DFT results

Zn2Cd2SeTe3 (Amm2) / hybrid DFT (HSE06) / highest zone-center phonon frequency of the computed cell: 180.3 cm⁻¹
tetragonal GeTe₂ (germanium ditelluride) (I4/mcm, #140) / hybrid DFT (HSE06) / highest zone-center phonon frequency of the computed cell: 180.0 cm⁻¹
orthorhombic BeHF (I2₁2₁2₁, #24) / hybrid DFT (HSE06) / highest zone-center phonon frequency of the computed cell: 2104 cm⁻¹ / alloy formation enthalpy from the I4̄2d parent compounds BeH₂ and BeF₂: 53.86 meV atom⁻¹
triclinic Al₂MnS₂Se₂ (P1, #1) / hybrid DFT (HSE06) / highest zone-center phonon frequency of the computed cell: 431.2 cm⁻¹ / highest spin magnetic moment among all atomic sites: 4.501 μB
RbTlAu2Te2 (C2/m) / DFT (r2SCAN) / highest zone-center phonon frequency of the computed cell: 147.0 cm⁻¹
monoclinic W₃Si₂Ge₄ (C2, #5) / DFT (r2SCAN) / highest zone-center phonon frequency of the computed cell: 360.8 cm⁻¹ / alloy formation enthalpy from the P6222 parent compounds WSi₂ and WGe₂: 28.56 meV atom⁻¹
Ca2Al7GaO14 (P1) / DFT (PBEsol) / highest zone-center phonon frequency of the computed cell: 914.4 cm⁻¹ / alloy formation enthalpy from the C2/c parent compounds CaGa₄O₇ and CaAl₄O₇: 1.309 meV atom⁻¹
monoclinic As₄SOSe₄ (Cm, #8) / HSE06+D3(BJ) / highest zone-center phonon frequency of the computed cell: 662.7 cm⁻¹
rhombohedral CuAgV₂O₆ (copper silver vanadium oxide) (R3, #146) / DFT (r2SCAN) / highest zone-center phonon frequency of the computed cell: 764.8 cm⁻¹ / alloy formation enthalpy from the R3̄ parent compounds CuVO₃ and AgVO₃: 27.60 meV atom⁻¹
AlNbO4 (I-4m2) / DFT (PBEsol) (remark: doubtful: it relaxed to a cell whose proportions differ from the given one's by over 8%) / highest zone-center phonon frequency of the computed cell: 912.6 cm⁻¹
rhombohedral Zr₂Pt₂PbSn intermetallic (R3m, #160) / DFT (r2SCAN) / highest zone-center phonon frequency of the computed cell: 216.4 cm⁻¹
RuAlCl6 (R-3m), +2% uniaxial strain along [0001], other dimensions held / r2SCAN+rVV10 (remark: not the ground state) / highest zone-center phonon frequency of the computed cell: 395.4 cm⁻¹ / highest spin magnetic moment among all atomic sites: 0.765 μB / energy relative to the unstrained structure: 2.724 meV atom⁻¹ / axial stress under uniaxial loading (tensile positive): 1.438 GPa
trigonal Zr₃S₄Se₂ (P31m, #157) / r2SCAN+D3(BJ) / highest zone-center phonon frequency of the computed cell: 319.0 cm⁻¹
triclinic GaAg₂BSe₃S (P1, #1) / hybrid DFT (HSE06) / highest zone-center phonon frequency of the computed cell: 627.8 cm⁻¹ / alloy formation enthalpy from the I4̄ parent compounds Ag₂GaBS₄ and Ag₂GaBSe₄: 2.082 meV atom⁻¹
rhombohedral ordered Sn₀.₂₅Ge₀.₇₅O₂ (R3̄, #148) / SOGGA / highest zone-center phonon frequency of the computed cell: 727.4 cm⁻¹
cubic BaIBr (barium bromide iodide) (F4̄3m, #216) / r2SCAN+D3(BJ) / highest zone-center phonon frequency of the computed cell: 103.4 cm⁻¹ / alloy formation enthalpy from the Fm3̄m parent compounds BaI₂ and BaBr₂: 28.99 meV atom⁻¹